Computed values

Mg2AuGa2 (C2/m), Ag substituting for Mg (9-fold site), 1 in 12
functional: SOGGA11
D(E) averaged from about 0.4 eV below to about 0.4 eV above E_F: 0.295 states/eV per atom

HfZrI₃BrCl₂ (P1, no. 1)
functional: MACE-MPA-0 (machine-learned potential)
remark: doubtful: it includes the strain energy of another functional's geometry
HfZrI₄Cl₂–HfZrBr₄Cl₂ mixing energy (C2 endmembers as reference): -1.988 meV atom⁻¹

Mg₃Y₃IrPt₂ (101̄0) (P6̄2m, no. 189), 6.3 Å thin film
functional: HISS
electron work function: 3.2 eV

CoPdNi4 (P3m1), (11-20) surface, 3.8 Å film
functional: r2SCAN
D(E) averaged from about 0.2 eV below to about 0.2 eV above E_F: 0.971 states/eV per atom
degree of spin polarisation around E_F: -68.91 %
highest spin moment of any atom: 2.090 μB